LiInSi2O6 (space group C2/c, No. 15) by SevenNet-l3i5 (machine-learned potential) => E_f -2.41 eV/atom
ZnGePAs (space group Cc, No. 9) by WC (remark: doubtful: it includes the strain energy of another functional's geometry) => E_f -0.17 eV/atom
ordered WS1.4Se0.6 (space group Cm, No. 8) by TM (remark: doubtful: it includes the strain energy of another functional's geometry) => E_f -0.82 eV/atom
AgGaSeS (space group Pc, No. 7) by DFT (PBEsol) => E_f -0.47 eV/atom
Cd2Ge2PBi3 (space group C2, No. 5) by AM05 (remark: doubtful: it includes the strain energy of another functional's geometry) => E_f 0.15 eV/atom
Nb2Ir2GaBi (space group I-42d) by DFT (r2SCAN) => E_f -0.48 eV/atom
BaSn5Te6 (space group C2/m, No. 12) by SevenNet-0 (machine-learned potential) => E_f -0.56 eV/atom
Zr4GaC (space group P4/mcc, No. 124) by DFT (PBEsol) => E_f -0.39 eV/atom
Sr4Ag (space group Fdd2, No. 43) by PET-OMAD-S (machine-learned potential) => E_f -0.06 eV/atom
La4PtSeTeS (space group Imma, No. 74) by PET-MAD-S 1.6 (machine-learned potential) => E_f -1.89 eV/atom
Cu3BiS4 (space group Pmn21, No. 31) by BEEF-vdW (remark: doubtful: it includes the strain energy of another functional's geometry) => E_f -0.24 eV/atom
Ag2HgSiOSe3 (space group Cm, No. 8) by SevenNet-0 (machine-learned potential) => E_f -0.50 eV/atom
CsSnSe3 (space group P-1, No. 2) by SCAN (remark: doubtful: it includes the strain energy of another functional's geometry) => E_f -0.77 eV/atom
Sr2CN2ClBr (space group Cm, No. 8) by r2SCAN+D4 => E_f -1.80 eV/atom
Sc6MgZnO2 (space group Fm-3m, No. 225) by SevenNet-l3i5 (machine-learned potential) => E_f -1.41 eV/atom
Mg2FeGa3 (space group Cmcm, No. 63) by PET-OMat-S (machine-learned potential) => E_f -0.17 eV/atom